Calculated properties

ordered YCI0.5Br0.5, sheet by PBE (remark: doubtful) → E_vac − EF 4.5 eV
GeSb2Se4, sheet, +3.6% biaxial strain in its plane by rev-vdW-DF2 (remark: doubtful) → E_vac − EF 5.3 eV
HfZrTaSe6, sheet by PBEsol → E_vac − EF 5.0 eV
AuInTe2, sheet by PW91 → E_vac − EF 4.3 eV
ZrSnSe4, sheet, +4.8% uniaxial strain in its plane, at right angles to a shortest lattice vector by LDA (remark: doubtful) → E_vac − EF 6.0 eV
CuGaTe2, sheet by HSE06 (remark: doubtful: this k-mesh is coarse for a metal) → E_vac − EF 5.4 eV
TiSnS4, sheet by LDA → E_vac − EF 6.4 eV
TaSe2, sheet by PBEsol → E_vac − EF 5.4 eV
NbSeTe, sheet by HSE03 (remark: doubtful: this k-mesh is coarse for a metal) → E_vac − EF 4.7 eV
ordered NbSe0.5Te1.5, sheet by r²SCAN (remark: doubtful) → E_vac − EF 5.2 eV
MoS2 (molybdenum disulfide), sheet by PBEsol → E_vac − EF 5.7 eV
TaSnS3Se, sheet, +2% biaxial strain in its plane by r²SCAN (remark: doubtful) → E_vac − EF 5.5 eV
NiAsS3, sheet, on the lattice of NiPS3 by PBEsol → E_vac − EF 4.8 eV
CdCu3O4, sheet by WC (remark: doubtful) → E_vac − EF 5.0 eV
TaRe2S5Se, sheet by PBE (remark: doubtful) → E_vac − EF 4.6 eV
C (carbon), sheet, -3% uniaxial strain along a shortest lattice vector by LDA (remark: doubtful) → E_vac − EF 4.4 eV
TiSTe, sheet, +1% biaxial strain in its plane by PBE (remark: doubtful) → E_vac − EF 5.0 eV
WTe2 (tungsten ditelluride), sheet by WC → E_vac − EF 4.5 eV
FePS3 (iron phosphorus trisulfide), sheet by PBEsol → E_vac − EF 5.2 eV
VCl3 (vanadium(III) chloride), sheet by PBE (remark: not the ground state) → E_vac − EF 6.0 eV
BiNbSe4, sheet, +0.75% uniaxial strain in its plane, at right angles to a shortest lattice vector by PBE → E_vac − EF 5.8 eV
AgBiPCl, sheet, -1% biaxial strain in its plane by LDA (remark: doubtful) → E_vac − EF 4.0 eV
ReMoS4, sheet by r²SCAN → E_vac − EF 4.6 eV
CuSn3O4, sheet, +1.5% uniaxial strain in its plane, at right angles to a shortest lattice vector by PBEsol (remark: doubtful) → E_vac − EF 4.9 eV
HfTiSe4, sheet by AM05 → E_vac − EF 5.3 eV
NbSSe, sheet by PBE (remark: doubtful) → E_vac − EF 5.6 eV